{"formula": "saddle point for the gas-phase WH3Br2 + SiH4 → WH4Br + SiH3Br ligand-exchange reaction", "case": "reaction path with spin multiplicity 2", "xc": "ωB97X-D3(BJ)", "W···Br separation in the bond undergoing cleavage [angstrom]": 2.60, "Mayer bond order of the scissile tungsten–bromine bond": 0.64, "Si···H separation in the bond undergoing cleavage [angstrom]": 2.09, "Mayer bond order of the scissile silicon–hydrogen bond": 0.15, "r_W–H (forming bond) [angstrom]": 1.69, "MBO(W···H) for the bond being formed": 0.78}
{"formula": "amorphous In-Ga oxide (In:Ga = 1:2)", "case": "O atom (bonded to 1 In and 2 Ga; 3.65 Å from the defect) at an O vacancy (charge +2; the missing O was bonded to 3 Ga; nearest metals Ga at 2.2 Å, Ga at 2.6 Å, Ga at 2.6 Å, Ga at 3.1 Å and Ga at 3.2 Å)", "xc": "r²SCAN", "remark": "not checked against measurements; a learned potential made the glass; includes a lasting rearrangement of the glass; without the cell's charged background, about 0.2 eV higher per unit of positive charge; with the core hole its sign may differ", "ΔE_B(O 1s, initial state) with respect to the pristine-film O average [eV]": -0.21, "initial-state O 1s core-level binding energy shift relative to the same atom in the defect-free structure [eV]": 0.08}
{"formula": "N vacancy plus H close to the interface between Si3N4 and a polar face of GaN", "case": "in the GaN, 1.4 Å away from interface 1 with Si3N4, gallium face (0001)", "xc": "HSE06", "remark": "one site in one model; the passivant doesn't stay bonded at the defect; its depth differs with its charge; this method missed its lab check", "69Ga isotropic hyperfine interaction at the main spin-bearing atom, charge state +3 [MHz]": 185.1}
{"formula": "W", "sg": "Im-3m, #229", "case": "foreign Ru atom on the (110) crystal face, (5 4 -1) vicinal slab, no reconstruction, steps ∥ [1-11], terraces 11.6 Å across, 1 Ru/8.2 Å of step, Ru-for-W substitution in the surface layer at mid-terrace", "xc": "r²SCAN+rVV10 on rescaled PBEsol geometries", "Ru site moment, m(Ru) [μB]": 0.0}
{"formula": "wurtzite AlN", "sg": "P63mc, #186", "case": "germanium-silicon pair (Ge_Al–Si_Al), q = -2", "xc": "r²SCAN", "remark": "such values missed their lab check", "N 1s E_B(defective) − E_B(pristine) in the initial-state picture for an atom 1.5 Å from the defect centre [eV]": -1.84, "N 1s E_B(defective) − E_B(pristine) in the initial-state picture for an atom 2.1 Å from the defect centre [eV]": -0.01, "N 1s E_B(defective) − E_B(pristine) in the initial-state picture for an atom 2.4 Å from the defect centre [eV]": -1.36, "N 1s E_B(defective) − E_B(pristine) in the initial-state picture for an atom 2.5 Å from the defect centre [eV]": -1.42, "mean initial-state N 1s binding energy shift of 2 atoms at 3.2 Å from the defect centre, relative to the pristine crystal [eV]": -0.12, "N 1s E_B(defective) − E_B(pristine) in the initial-state picture for an atom 4.0 Å from the defect centre [eV]": -2.14}
{"formula": "wurtzite ZnO", "sg": "P63mc, #186", "case": "lithium-silicon pair (Li_Zn–Si_Zn), charge +1, Cs symmetry, local vibrational mode: the 7th highest of 8 found about its light atoms, in a phonon gap", "xc": "r²SCAN", "remark": "further local modes may be missing", "fractional contribution of the defect's lithium atom to the kinetic energy of the mode": 0.67, "fraction of the mode's kinetic energy on one O atom 1.66 Å from the defect Si atom": 0.08, "fraction of the mode's kinetic energy on one O atom 1.95 Å from the defect Li atom": 0.03, "fraction of the mode's kinetic energy on one O atom 1.64 Å from the defect Si atom": 0.02, "inclination to the c axis of the motion of the lithium atom in the defect [deg]": 62}
{"formula": "monoclinic HfO2", "sg": "P21/c, #14", "case": "niobium-hydrogen pair (Nb_Hf–H_i), total magnetization (μB): 0 for q = 0, 1 for q = -1", "xc": "HSE06", "remark": "such barriers missed their lab check, and real ones can be far lower", "classical e⁻ capture barrier (CCD curve crossing, q_initial = 0) [eV]": 0.08, "Marcus barrier for conduction-band electron capture by the 0 charge state [eV]": 0.08}
{"formula": "Si3N4 film on the Si(001) substrate", "case": "Si atom (bonded to 4 Si at 2.35 to 2.42 Å; 2.3 Å from the defect's centre; 7.8 Å into the Si from the other interface) at a Si vacancy (charge -1; spin moment 1 μB; 9.3 Å into the Si from the interface) in a stack", "xc": "PBEsol ΔSCF on HSE06 geometries", "remark": "atoms' shifts narrowly missed their lab check; one small model of the interface; the mean of any spin-split line; the frozen core made Si's shifts 12% too large in test molecules", "Si 2p binding energy minus its mean over interior atoms of the silicon without the defect [eV]": -0.32}
{"formula": "amorphous SiO2 with an areal fluorine density of 4.1 atoms/nm²", "case": "etch step (*O)3SiF + CH3F(g) → (*O)2SiF2 + *OCH3 (CH3F breaking the Si-O back bond), reacting Si: initial d(Si-F) = 1.56 Å, d(Si-O) = 1.61, 1.62, 1.64 Å, 1.61 Å bond broken, 1.45 nm² supercell", "xc": "HSE06-D3(BJ)//r²SCAN+rVV10 with a ωB97M-V cluster correction", "remark": "not checked against measurements; one patch of a glass that a learned potential made; one site of one small amorphous model; the surface is metastable, as it has a lower form", "E_ads of the reactant (negative if bound) [eV]": -0.31}
{"formula": "InGaZnO4", "sg": "P2/m, #10", "case": "gallium-vacancy pair (Ga_Zn–Va_In), cation-ordered structure, In site coordinated by 6 O, average distance 2.19 Å, total magnetic moment 2 μB for q = 0 and 1 μB for q = -1", "xc": "DD-r²SCAN", "remark": "one charge is never the lowest (negative U); the same atoms are lower as another defect; such values missed their lab check", "reorganisation energy λ for q = 0, starting at the q = -1 equilibrium geometry [eV]": 1.31, "Huang–Rhys factor S for relaxation in charge state 0 from the geometry of charge state -1": 44, "1D effective phonon energy ħΩ, charge 0, 0/-1 CCD [meV]": 26, "reorganisation energy λ for q = -1, starting at the q = 0 equilibrium geometry [eV]": 1.46, "Huang–Rhys factor S for relaxation in charge state -1 from the geometry of charge state 0": 43, "1D effective phonon energy ħΩ, charge -1, 0/-1 CCD [meV]": 31}
{"formula": "VN", "sg": "P-6m2, #187", "case": "vacancy-assisted lanthanum migration, substitutional on the V site, paired with a V vacancy, chemical potentials limited by the elemental phases or spontaneous vacancy formation, competing compounds neglected", "xc": "PBEsol on r²SCAN geometries", "remark": "the same calculation in r2SCAN missed its lab check; a structure wasn't relaxed in its final electronic state; diffusion in real samples may be far faster", "diffusion activation energy at the equilibrium vacancy concentration under V-rich conditions [eV]": 6.18, "diffusion activation energy at the equilibrium vacancy concentration under N-rich conditions [eV]": 3.42}
{"formula": "NH2/H-terminated Si(100)-(2×1) (one of each per dimer, all NH2 on the same side of the dimer row)", "case": "band of the N-H stretch of weakly hydrogen-bonded NH bonded to two Si (one mode per cell) at the reacting site after the step N-H* + SiMe3(NMe2) → N-SiMe3* + HNMe2, simulation cell of 1.2 nm²", "xc": "rev-vdW-DF2", "remark": "not checked against measurements; the product may have lower forms", "out-of-plane IR intensity per cell [km/mol]": 0.4}